## Ba5O21Si8 [#15], (100) face, outermost layer O, subsurface Ba, from the bulk band edges
r2SCAN results
electron affinity: 1.25 eV

## spinel magnesium scandium sulfide, (100) face, outermost layer a half-occupied layer of Mg, subsurface 2 S, from the bulk band edges
r2SCAN results
electron affinity: 3.99 eV

## AuBaFSe [#67], (201) face, outermost layer Ba, subsurface Se, from the bulk band edges
HSE06 results
electron affinity: 1.73 eV

## C9H9ClCuN5 [#2], (011) face, outermost layer H, subsurface H and CH, from the bulk band edges
HSE06 results
electron affinity: 2.71 eV

## CsTbS2 [R-3m], (0001) surface, ending in half a plane of Cs over S, from the bulk band edges
r2SCAN+rVV10 results
remark: 4f levels left out
electron affinity: -0.42 eV

## Ba3SiO [Pnma], (100) surface, ending in 2 Ba over Si, from the bulk band edges
HSE06 results
remark: The ionisation energy lies outside the usual range, so it may be wrong
electron affinity: 1.05 eV

## MgGa2SnAs4 [I-42m], (001) surface, ending in half a plane of Ga over 2 As, from the bulk band edges
HSE06 results
electron affinity: 4.05 eV

## diantimony tritelluride (Sb2Te3) [#12], (001) face, outermost layer 2 Te, subsurface Sb, from the bulk band edges
HSE06 results
electron affinity: 4.47 eV

## alpha-LaS2 [P21/c], (100) surface, ending in S over La, from the bulk band edges
HSE06 results
electron affinity: 4.65 eV

## tetragonal barium molybdate(VI), (001) face, outermost layer 2 O, subsurface BaMo, from the bulk band edges
r2SCAN results
electron affinity: 2.78 eV

## sodium lanthanum titanium oxide NaLaTiO4 [#129], (100) face, outermost layer NaLaTiO4, subsurface NaLaTiO4, from the bulk band edges
r2SCAN results
electron affinity: 2.05 eV

## BaCuO7P2 [#2], (010) face, outermost layer 2 O, subsurface Cu, from the bulk band edges
HSE06 results
electron affinity: 3.60 eV

## GeP4SiZn2 [#82], (001) face, outermost layer a half-occupied layer of ZnGe, subsurface 2 P, from the bulk band edges
r2SCAN results
electron affinity: 3.35 eV

## yttrium bismuth oxide YBiO3 [#62], (010) face, outermost layer a half-occupied layer of BiO, subsurface O, from the bulk band edges
r2SCAN results
electron affinity: 1.53 eV

## lanthanum bismuth sulfide La4Bi2S9 [#62], (001) face, outermost layer S, subsurface Bi, from the bulk band edges
r2SCAN+rVV10 results
electron affinity: 3.77 eV

## barium hexafluoroantimonate (BaSb2F12) [#2], (001) face, outermost layer F, subsurface F and F, from the bulk band edges
HSE06 results
electron affinity: 5.09 eV

## yttrium molybdenum oxide YMoO4 [#15], (010) face, outermost layer 2 O, subsurface Y, from the bulk band edges
HSE06 results
electron affinity: 4.48 eV

## orthorhombic monobasic potassium phosphate, (110) face, outermost layer H, subsurface HO2, from the bulk band edges
HSE06 results
electron affinity: 0.55 eV

## RbNdTa2O7 [P4/mmm], (100) surface, ending in Ta2O5 over RbNdO2, from the bulk band edges
r2SCAN results
remark: 4f levels left out
electron affinity: 3.42 eV

## rubidium gold oxide Rb7Au5O2 [#71], (001) face, outermost layer Au, subsurface 2 Rb, from the bulk band edges
r2SCAN results
electron affinity: 2.41 eV

## BrN3Pr6S4 [#62], (102) face, outermost layer S, subsurface 2 Pr, from the bulk band edges
HSE06 results
remark: 4f levels left out
electron affinity: 2.84 eV

## magnesium indium gallium telluride MgInGaTe4 [#82], (110) face, outermost layer a half-occupied layer of MgGa, subsurface Te, from the bulk band edges
HSE06 results
electron affinity: 3.72 eV

## GeIn2Te [#122], (101) face, outermost layer a half-occupied layer of In, subsurface Te, from the bulk band edges
r2SCAN+rVV10 results
electron affinity: 4.53 eV

## CdMgSSe [#160], (10-14) face, outermost layer Cd, subsurface Se, from the bulk band edges
r2SCAN+rVV10 results
electron affinity: 3.71 eV